Computed values

Task: estimate the r²SCAN result for a missing silicon atom near the interface of pseudomorphic Si0.5Ge0.5 on Si(001) (Si0.5Ge0.5 side of interface 1, d = 7.7 Å, NN = 2 Ge + 2 Si) (remark: one site in one model; the same calculation in HSE06 missed its lab check).
Answer: 0/-1 trap level above the Si0.5Ge0.5 valence band edge 0.19 eV and -1/-2 trap level above the Si0.5Ge0.5 valence band edge 0.41 eV